{"formula": "Mo2SeTe3", "sg": "Pmm2", "xc": "rev-vdW-DF2", "hole effective mass m_h* harmonically averaged over directions [m₀]": 1.513}
{"formula": "ordered Ga₀.₈Al₀.₂P₀.₈As₀.₂(100) slab", "sg": "Imm2", "case": "film 7.8 angstroms in thickness", "xc": "DFT (PBEsol)", "average nearest-neighbor distance [Å]": 2.343, "film thickness measured between the outermost atomic centers [Å]": 6.462, "minimum interatomic distance [Å]": 2.317}
{"formula": "ordered In₀.₅Al₀.₅N(010) slab", "sg": "Cm", "case": "film 8.3 angstroms in thickness", "xc": "HSE06@PBE", "calculated smallest valence-to-conduction band gap at the same k-point [eV]": 2.117, "measured": "In0.5Al0.5N (alloy, wurtzite, P63mc): optical gap 2.56 eV (film, sputtered on sapphire, degenerate n-type 10^20-10^21 cm-3, Burstein-Moss shifted)"}
{"formula": "AlRuTi₂(110) slab", "sg": "P4/mmm", "case": "film 8.8 angstroms in thickness", "xc": "DFT (PBE)", "work function φ [eV]": 4.51}
{"formula": "ordered W₀.₅Mo₀.₅(010) slab", "sg": "Cmmm", "case": "film 6.7 angstroms in thickness", "xc": "DFT (PBEsol)", "average nearest-neighbor distance [Å]": 2.660, "film thickness measured between the outermost atomic centers [Å]": 4.301, "minimum interatomic distance [Å]": 2.658}
{"formula": "N₃NbTaV", "sg": "P6̄", "case": "S_N center, 5.56% S doping", "xc": "DFT (PBEsol)", "a-axis length [Å]": 5.126, "cell length c [Å]": 2.829, "⟨d⟩ from the doped site to its 5 NNs [Å]": 2.279, "relative variation of the volume per atom [%]": 2.844}
{"formula": "Pd", "sg": "Fm-3m", "case": "(001) surface, 7.8 Å film", "xc": "BLYP", "calculated energy gap [eV]": 0.00, "measured": "bulk Pd (Fm-3m): band gap 0 eV (a metal, no gap)"}
{"formula": "IrO₄Ti(010) slab", "sg": "Cmmm", "case": "film 6.4 angstroms in thickness", "xc": "DFT (PBEsol)", "average DOS within approximately ±0.2 eV of the Fermi level [states/eV per atom]": 0.612}